Relaxed structures from a DFT study of Re on Fe's site in Fe (Im-3m)

They can include metastable forms and reference structures, such as a clean host or a free molecule. Learned potentials proposed many of the starting structures, and made any amorphous part.

A periodic cell (Fe127Re, net moment 282.9 μB), relaxed in RPBE:
128
Lattice="0 11.4422 0 11.4422 0 0 0 0 -11.4422" pbc="T T T"
Fe 1.446 1.446 -10.028
Fe 4.292 1.43 -10.012
Fe 7.151 1.43 -10.012
Fe 9.996 1.446 -10.028
Fe 1.43 4.292 -10.012
Fe 4.294 4.294 -10.014
Fe 7.148 4.294 -10.014
Fe 10.012 4.292 -10.012
Fe 4.294 7.148 -10.014
Fe 7.148 7.148 -10.014
Fe 1.43 7.151 -10.012
Fe 10.012 7.151 -10.012
Fe 1.446 9.996 -10.028
Fe 4.292 10.012 -10.012
Fe 7.151 10.012 -10.012
Fe 9.996 9.996 -10.028
Re 0 0 -8.582
Fe 2.864 0 -8.582
Fe 5.721 0 -8.582
Fe 8.578 0 -8.582
Fe 0 2.864 -8.582
Fe 2.866 2.866 -8.582
Fe 5.721 2.862 -8.582
Fe 8.576 2.866 -8.582
Fe 0 5.721 -8.582
Fe 2.862 5.721 -8.582
Fe 5.721 5.721 -8.582
Fe 8.58 5.721 -8.582
Fe 0 8.578 -8.582
Fe 2.866 8.576 -8.582
Fe 5.721 8.58 -8.582
Fe 8.576 8.576 -8.582
Fe 4.292 1.43 -7.152
Fe 7.151 1.43 -7.152
Fe 1.43 4.292 -7.152
Fe 10.012 4.292 -7.152
Fe 1.43 7.151 -7.152
Fe 10.012 7.151 -7.152
Fe 4.292 10.012 -7.152
Fe 7.151 10.012 -7.152
Fe 1.446 1.446 -7.135
Fe 9.996 1.446 -7.135
Fe 4.294 4.294 -7.15
Fe 7.148 4.294 -7.15
Fe 4.294 7.148 -7.15
Fe 7.148 7.148 -7.15
Fe 1.446 9.996 -7.135
Fe 9.996 9.996 -7.135
Fe 0 0 -5.717
Fe 2.866 0 -5.715
Fe 5.721 0 -5.72
Fe 8.576 0 -5.715
Fe 0 2.866 -5.715
Fe 2.867 2.867 -5.715
Fe 5.721 2.862 -5.72
Fe 8.575 2.867 -5.715
Fe 0 5.721 -5.72
Fe 2.862 5.721 -5.72
Fe 5.721 5.721 -5.721
Fe 8.58 5.721 -5.72
Fe 0 8.576 -5.715
Fe 2.867 8.575 -5.715
Fe 5.721 8.58 -5.72
Fe 8.575 8.575 -5.715
Fe 1.43 1.43 -4.29
Fe 4.294 1.432 -4.288
Fe 7.148 1.432 -4.288
Fe 10.012 1.43 -4.29
Fe 1.432 4.294 -4.288
Fe 4.297 4.297 -4.285
Fe 7.145 4.297 -4.285
Fe 10.01 4.294 -4.288
Fe 1.432 7.148 -4.288
Fe 4.297 7.145 -4.285
Fe 7.145 7.145 -4.285
Fe 10.01 7.148 -4.288
Fe 1.43 10.012 -4.29
Fe 4.294 10.01 -4.288
Fe 7.148 10.01 -4.288
Fe 10.012 10.012 -4.29
Fe 0 0 -2.861
Fe 2.862 0 -2.861
Fe 5.721 0 -2.861
Fe 8.58 0 -2.861
Fe 0 2.862 -2.861
Fe 2.862 2.862 -2.861
Fe 5.721 2.86 -2.861
Fe 8.58 2.862 -2.861
Fe 0 5.721 -2.861
Fe 2.86 5.721 -2.861
Fe 5.721 5.721 -2.861
Fe 8.582 5.721 -2.861
Fe 0 8.58 -2.861
Fe 2.862 8.58 -2.861
Fe 5.721 8.582 -2.861
Fe 8.58 8.58 -2.861
Fe 1.43 1.43 -1.431
Fe 4.294 1.432 -1.433
Fe 7.148 1.432 -1.433
Fe 10.012 1.43 -1.431
Fe 1.432 4.294 -1.433
Fe 4.297 4.297 -1.436
Fe 7.145 4.297 -1.436
Fe 10.01 4.294 -1.433
Fe 1.432 7.148 -1.433
Fe 4.297 7.145 -1.436
Fe 7.145 7.145 -1.436
Fe 10.01 7.148 -1.433
Fe 1.43 10.012 -1.431
Fe 4.294 10.01 -1.433
Fe 7.148 10.01 -1.433
Fe 10.012 10.012 -1.431
Fe 0 0 -0.004
Fe 2.866 0 -0.006
Fe 5.721 0 -0.002
Fe 8.576 0 -0.006
Fe 0 2.866 -0.006
Fe 2.867 2.867 -0.006
Fe 5.721 2.862 -0.001
Fe 8.575 2.867 -0.006
Fe 0 5.721 -0.002
Fe 2.862 5.721 -0.001
Fe 5.721 5.721 0
Fe 8.58 5.721 -0.001
Fe 0 8.576 -0.006
Fe 2.867 8.575 -0.006
Fe 5.721 8.58 -0.001
Fe 8.575 8.575 -0.006

A periodic cell (Fe127Re, net moment 266 μB), relaxed in PBEsol:
128
Lattice="0 11.1466 0 11.1466 0 0 0 0 -11.1466" pbc="T T T"
Fe 1.416 1.416 -9.775
Fe 4.181 1.395 -9.754
Fe 6.965 1.395 -9.754
Fe 9.731 1.416 -9.775
Fe 1.395 4.181 -9.754
Fe 4.183 4.183 -9.756
Fe 6.963 4.183 -9.756
Fe 9.752 4.181 -9.754
Fe 1.395 6.965 -9.754
Fe 4.183 6.963 -9.756
Fe 6.963 6.963 -9.756
Fe 9.752 6.965 -9.754
Fe 1.416 9.731 -9.775
Fe 9.731 9.731 -9.775
Fe 4.181 9.752 -9.754
Fe 6.965 9.752 -9.754
Re 0 0 -8.36
Fe 2.794 0 -8.36
Fe 5.573 0 -8.36
Fe 8.353 0 -8.36
Fe 0 2.794 -8.36
Fe 2.795 2.795 -8.36
Fe 5.573 2.788 -8.36
Fe 8.351 2.795 -8.36
Fe 0 5.573 -8.36
Fe 2.788 5.573 -8.36
Fe 5.573 5.573 -8.36
Fe 8.358 5.573 -8.36
Fe 0 8.353 -8.36
Fe 2.795 8.351 -8.36
Fe 5.573 8.358 -8.36
Fe 8.351 8.351 -8.36
Fe 4.181 1.395 -6.965
Fe 6.965 1.395 -6.965
Fe 1.395 4.181 -6.965
Fe 4.183 4.183 -6.964
Fe 6.963 4.183 -6.964
Fe 9.752 4.181 -6.965
Fe 1.395 6.965 -6.965
Fe 4.183 6.963 -6.964
Fe 6.963 6.963 -6.964
Fe 9.752 6.965 -6.965
Fe 4.181 9.752 -6.965
Fe 6.965 9.752 -6.965
Fe 1.416 1.416 -6.944
Fe 9.731 1.416 -6.944
Fe 1.416 9.731 -6.944
Fe 9.731 9.731 -6.944
Fe 0 0 -5.566
Fe 2.795 0 -5.564
Fe 5.573 0 -5.571
Fe 8.351 0 -5.564
Fe 0 2.795 -5.564
Fe 2.797 2.797 -5.563
Fe 5.573 2.789 -5.571
Fe 8.35 2.797 -5.563
Fe 0 5.573 -5.571
Fe 2.789 5.573 -5.571
Fe 5.573 5.573 -5.573
Fe 8.358 5.573 -5.571
Fe 2.797 8.35 -5.563
Fe 8.35 8.35 -5.563
Fe 0 8.351 -5.564
Fe 5.573 8.358 -5.571
Fe 1.395 1.395 -4.179
Fe 4.183 1.396 -4.176
Fe 6.963 1.396 -4.176
Fe 9.752 1.395 -4.179
Fe 1.396 4.183 -4.176
Fe 4.187 4.187 -4.173
Fe 6.96 4.187 -4.173
Fe 9.751 4.183 -4.176
Fe 1.396 6.963 -4.176
Fe 4.187 6.96 -4.173
Fe 6.96 6.96 -4.173
Fe 9.751 6.963 -4.176
Fe 1.395 9.752 -4.179
Fe 4.183 9.751 -4.176
Fe 6.963 9.751 -4.176
Fe 9.752 9.752 -4.179
Fe 0 0 -2.787
Fe 2.788 0 -2.787
Fe 5.573 0 -2.787
Fe 8.358 0 -2.787
Fe 0 2.788 -2.787
Fe 2.789 2.789 -2.787
Fe 5.573 2.787 -2.787
Fe 8.358 2.789 -2.787
Fe 0 5.573 -2.787
Fe 2.787 5.573 -2.787
Fe 5.573 5.573 -2.787
Fe 8.359 5.573 -2.787
Fe 0 8.358 -2.787
Fe 2.789 8.358 -2.787
Fe 5.573 8.359 -2.787
Fe 8.358 8.358 -2.787
Fe 1.395 1.395 -1.395
Fe 4.183 1.396 -1.397
Fe 6.963 1.396 -1.397
Fe 9.752 1.395 -1.395
Fe 1.396 4.183 -1.397
Fe 4.187 4.187 -1.4
Fe 6.96 4.187 -1.4
Fe 9.751 4.183 -1.397
Fe 1.396 6.963 -1.397
Fe 4.187 6.96 -1.4
Fe 6.96 6.96 -1.4
Fe 9.751 6.963 -1.397
Fe 1.395 9.752 -1.395
Fe 4.183 9.751 -1.397
Fe 6.963 9.751 -1.397
Fe 9.752 9.752 -1.395
Fe 0 0 -0.007
Fe 2.795 0 -0.009
Fe 5.573 0 -0.002
Fe 8.351 0 -0.009
Fe 0 2.795 -0.009
Fe 2.797 2.797 -0.01
Fe 5.573 2.789 -0.002
Fe 8.35 2.797 -0.01
Fe 0 5.573 -0.002
Fe 2.789 5.573 -0.002
Fe 5.573 5.573 0
Fe 8.358 5.573 -0.002
Fe 2.797 8.35 -0.01
Fe 8.35 8.35 -0.01
Fe 0 8.351 -0.009
Fe 5.573 8.358 -0.002
